Computed values

When PbSi$_2$ [P2/m] is calculated with TASK, the N(E) within ~0.4 eV of E$_F$ is 0.091 states/eV per atom.